Simulation summary

r²SCAN run on InGaZnO4 in the amorphous state, Ga atom (bonded to 4 O at 1.80 to 1.88 Å) (the 2nd highest in coupling of 3 such), quenched structure 3, no defects (remark: such values missed their lab check; a learned potential made the glass) finished: quadrupole coupling C_Q of ⁷¹Ga = 16.5 MHz, field-gradient asymmetry η = 0.85
transition-state theory on rev-vdW-DF2//r2SCAN+rVV10 run on OH-terminated α-cristobalite SiO2(101), 4.9 single SiOH/nm², reaction O-VOCl2* + H2O → O-VOCl(OH)* + HCl (co-reactant's ligand exchange; following O-H* + VOCl3 → O-VOCl2* + HCl; the grafted V is bonded to one O of the surface), lateral cell area of 1.63 nm² (remark: r2SCAN+rVV10 missed its lab check on barriers; the products lie above the transition state) finished: log10 of the rate of crossing the barrier in s⁻¹ (from the gas at 1 Torr, per free site, 100 °C) = 1.3, log10 of the rate of crossing the barrier in s⁻¹ (from the gas at 1 Torr, per free site, 200 °C) = 1.2, log10 of the rate of crossing the barrier in s⁻¹ (from the gas at 1 Torr, per free site, 300 °C) = 1.1, log10 of the rate of crossing the barrier in s⁻¹ (from the gas at 1 Torr, per free site, 400 °C) = 1.0, log10 of the rate constant of crossing the barrier in s⁻¹ (from the adsorbed state, 100 °C) = 4.1, log10 of the rate constant of crossing the barrier in s⁻¹ (from the adsorbed state, 200 °C) = 5.7